DFT results

When Sr2Pd4As3Sb (P-4m2) is calculated with PET-MAD-S 1.6 (machine-learned potential), the atomic volume is 20.7 A^3/atom.